DFT (r2SCAN) predicts that substitutional Mo on the Si site in sinoite (N₂OSi₂) (remark: the spin is unsure) has a local moment on the Mo atom (charge 0, in its PAW sphere) of 1.62 μB, a local moment on the Mo atom (charge -2, in its PAW sphere) of 1.57 μB and a local moment on the Mo atom (charge -3, in its PAW sphere) of 0.73 μB.